Calculated properties

Crystal; Symmetry; System; Functional; Remark; Result
Fe₃SnGe; R-3m; -; r2SCAN; -; "percent change of axes for 1 percent of volume (a) 0.29; percent change of axes for 1 percent of volume (c) 0.42"
TbBi₂O₄I; P4/mmm; -; r2SCAN; -; "mean phonon frequency (Tb) 127 cm-1; mean phonon frequency (Bi) 111 cm-1; mean phonon frequency (O) 382 cm-1; mean phonon frequency (I) 72 cm-1"
BaNbVO₆; P3; free carriers (electrons); r²SCAN+SOC; The electrons are so heavy that they may hop rather than move in bands, which the calculation assumes; "Seebeck coefficient at 900 K (doping 1e+18 per cm³) -894 μV/K; Seebeck coefficient at 900 K (doping 1e+19 per cm³) -696 μV/K; Seebeck coefficient at 900 K (doping 1e+20 per cm³) -497 μV/K; Seebeck coefficient at 900 K (doping 1e+21 per cm³) -299 μV/K"
CuAl2O4; I41/amd; -; r2SCAN; -; "rms displacement at 298 K (Cu, c) 0.146 Å; rms displacement at 298 K (Cu, perpendicular to c) 0.064 Å; rms displacement at 298 K (Al, c) 0.060 Å; rms displacement at 298 K (Al, perpendicular to c) 0.063 Å; rms displacement at 298 K (O, c) 0.065 Å; rms displacement at 298 K (O, perpendicular to c) 0.064 Å"
BaCaZnBi2; Cmc21; -; r²SCAN+rVV10 and r²SCAN; -; "largest longitudinal e 0.71 C/m²; largest longitudinal d 16.6 pC/N; largest shear d 23.8 pC/N; size of hydrostatic d 2.5 pC/N; largest longitudinal g 76.3 mV m/N; largest thickness coupling k2 4.3 %"
LuPdAs; P-62m; free carriers (electrons); r²SCAN+SOC; The undoped crystal's own electrons and holes change the coefficient by 10 μV/K or more up to 10²⁰ per cm³ at 300 K, up to 10²¹ at 600 K and up to 10²¹ at 900 K, and the second set's often at heavier doping and lower temperature too. Those values hang on the overlap, and on giving electrons and holes the same relaxation time. r2SCAN can close a real gap. HSE06 gives these bands no gap; "Seebeck coefficient at 600 K (doping 1e+18 per cm³) -1 μV/K; Seebeck coefficient at 600 K (doping 1e+19 per cm³) -2 μV/K; Seebeck coefficient at 600 K (doping 1e+20 per cm³) -8 μV/K; Seebeck coefficient at 600 K (doping 1e+21 per cm³) -43 μV/K"
YScCr₂O₆; R3; -; r²SCAN+U and HSE06; -; "strongest infrared line 462 cm-1; strongest infrared line's intensity 4085 km/mol; total infrared intensity 9484 km/mol; highest polar longitudinal frequency 737 cm-1"
anatase hafnia; -; free carriers (electrons); r²SCAN+SOC; -; "Seebeck coefficient at 900 K (doping 1e+18 per cm³) -603 μV/K; Seebeck coefficient at 900 K (doping 1e+19 per cm³) -406 μV/K; Seebeck coefficient at 900 K (doping 1e+20 per cm³) -215 μV/K; Seebeck coefficient at 900 K (doping 1e+21 per cm³) -69 μV/K"